Computed values

| Compound | System | Theory | Remark | Result |
|---|---|---|---|---|
| amorphous Si3N4 film surface with NH2 and NH site densities of 4.3 and 4.3 nm⁻², respectively | reaction [C2F3O2]* + Ru(tmm)(CO)3 → [C2F3O2]Ru(tmm)(CO)2* + CO (Ru(tmm)(CO)3 = tricarbonyl(trimethylenemethane)ruthenium) at a full inhibitor layer of CF3COOH (bound by CF3COOH + NH2* → C2O2F3* + NH3; 3.4 per nm²), 1.16 nm² supercell | HSE06-D3(BJ)//r2SCAN+rVV10 | not checked against measurements; its edge-sharing tetrahedra may be unusually reactive; one patch of a glass that a learned potential made; the slab has a lower form | reaction energy to the adsorbed products, relative to the separated reactants 1.22 eV; energy of the separated products relative to the separated reactants 1.37 eV |
| CH2CHCHCH2* + O* -> CH2CHCCH2* + OH* on Mo (110) | - | rev-vdW-DF2 | not checked against measurements | reaction energy for separately adsorbed reactants and products 0.56 eV |
| reaction NiCp(NO)* → Ni(Cp)* + NO* on Ni(111) | - | optB88-vdW//rev-vdW-DF2 | this method puts whole depositions too far uphill | reaction energy for separately adsorbed reactants and products -0.25 eV |
| clean W(110) surface | reaction HfCp(NMe2)3 → C11H22HfN3* + H* (by C-H scission; HfCp(NMe2)3 = (cyclopentadienyl)tris(dimethylamido)hafnium) at a full inhibitor layer of hexafluoroacetylacetone (enol) (bound by Hhfac → C5HO2F6* + ½ H2; 2.0 per nm²), less one molecule per cell,, 1.48 nm² supercell | r2SCAN+rVV10 | not checked against measurements | reaction energy to the adsorbed products, relative to the separated reactants -3.11 eV |
| a-SiC:H with 42 at.% H (modeled as Si40C44H60) | reaction Si-Si + NH3 → Si-NH2 + H-Si of one molecule with one Si-Si bond, typical-bond average, N = 3 | r2SCAN on r2SCAN+rVV10 geometries | the same calculation in r2SCAN+rVV10 missed its lab check on reaction energies; the glass is a bond-switching model; many such bonds gave no path; at some sites the attacked bond doesn't fully break | reaction energy ΔE referenced to the isolated molecule and the bare glass, negative if favorable 1.41 eV |
| amorphous Al2O3 with 7.2 OH/nm² | reaction [C6H6N]* + Ru(tmm)(CO)3 → [C6H6N]Ru(tmm)(CO)2* + CO (Ru(tmm)(CO)3 = tricarbonyl(trimethylenemethane)ruthenium) at a full inhibitor layer of aniline (bound by aniline + OH* → C6H6N* + H2O; 4.5 per nm²), less one molecule per cell,, 1.11 nm² supercell | HSE06-D3(BJ)//r2SCAN+rVV10 | not checked against measurements; one patch of a glass that a learned potential made; the slab has a lower form | reaction energy to the adsorbed products, relative to the separated reactants 0.92 eV; energy of the separated products relative to the separated reactants 1.07 eV |
| reaction Ir(EtCp)(chd)* + O* → Ir(chd)* + cyclo[C(CH2CH3)(O)CHCHCHCH]* on Ir(111) | chd: 1,3-cyclohexadiene | RPBE//rev-vdW-DF2 | this method puts whole depositions too far uphill | reaction energy for separately adsorbed reactants and products -2.02 eV |
| the reaction Ru(CF3C(O)CC(CF3)O)(hfac)* → Ru(hfac)* + CF3C(O)CC(CF3)O* on Ru(0001) | hfac: hexafluoroacetylacetonate | r2SCAN+rVV10//rev-vdW-DF2 | this method puts whole depositions too far uphill | reaction energy for separately adsorbed reactants and products 0.21 eV |
| reaction SiHF2(a) → SiF2(a) + H(a) on IrSi(011), Si termination, b < a < c axis convention | - | RPBE//rev-vdW-DF2 | not checked against measurements | reaction energy for separately adsorbed reactants and products -0.24 eV |
| H-capped germanium (100)-(2×1) surface, one H on each atom of the dimers | reaction Ge-H* + SiMe3(NMe2) → Ge-NMe2* + SiHMe3 (SiMe3(NMe2) = (dimethylamino)trimethylsilane), 1.28 nm² supercell | ωB97M-V//r2SCAN+rVV10 | not checked against measurements | reaction energy to the adsorbed products, relative to the separated reactants 0.13 eV; energy of the separated products relative to the separated reactants 0.37 eV; gaseous product desorption energy 0.25 eV |
| amorphous phase of Si4O5N2 | reaction Si-N + NH3 → Si-NH2 + H-N of one molecule with one Si-N bond, one representative scissile bond of 1.71 Å making angles of 113° and 119° at N, first shells: 1 O and 3 N around the attacked Si, 3 Si around the leaving N | r2SCAN on r2SCAN+rVV10 geometries | the same calculation in r2SCAN+rVV10 missed its lab check on reaction energies; a learned potential made the glass; the attacked bond doesn't fully break | reaction energy ΔE referenced to the isolated molecule and the bare glass, negative if favorable 1.96 eV |
| CH3N(CH2)CH2O(a) → CH3N(CH2)CHO(a) + H(a) on the Cu(111) facet | - | RPBE//rev-vdW-DF2 | not checked against measurements | reaction energy for separately adsorbed reactants and products -0.36 eV |